According to optB88-vdW//r²SCAN+rVV10, the reaction Mo(NMe2)4 → C8H23MoN4* + H* (by C-H scission; Mo(NMe2)4 = tetrakis(dimethylamido)molybdenum) at a full inhibitor layer of acetic acid (bound by AcOH → C2H3O* + O* + ½ H2; 3.9 per nm²) on bare Mo(110) surface (surface cell area 1.54 nm²) (remark: not checked against measurements; a product has no bond to the surface, and might desorb) has a reaction energy (from the separated reactants to the adsorbed products) of -0.72 eV.

According to RPBE//r²SCAN+rVV10, the reaction WF4* → WF3* + F* (further dissociation; following WF6 → WF5* + F* and then WF5* → WF4* + F*; the grafted W is bonded to three Ru of the surface) on bare Ru(0001) surface (1.01 nm² supercell) (remark: not checked against measurements) has a reaction energy of 1.12 eV and a reaction energy (to the product, at the best site found) of 0.89 eV.